At the r2SCAN meta-GGA level, Sr<sub>2</sub>PdO<sub>4</sub> (I4/mmm) shows a volume-specific absorption cross-section σ<sub>abs</sub>/V of a small sphere in H₂O (400–700 nm) of 13 μm²/μm³ and a volume-specific absorption cross-section σ<sub>abs</sub>/V of a small sphere in H₂O (700–1350 nm) of 11 μm²/μm³.